## Ga2NP (space group Cm), (010) surface, 7.0 Å film
DFT (LDA) results
conduction band minimum below the vacuum level: 4.4 eV

## monoclinic W₂SeTe₃ (space group #10), 2D form, 2 layers
rVV10 results
conduction band minimum below the vacuum level: 3.7 eV

## Ruddlesden–Popper TiPrNaO₄, (100) surface, 3.7 Å film
DFT-HSE06 results
conduction band minimum below the vacuum level: 1.5 eV

## orthorhombic MnSbSe₂Br (space group #62), (010) surface, 7.9 Å film
DFT-r2SCAN results
remark: not the ground state
conduction band minimum below the vacuum level: 4.1 eV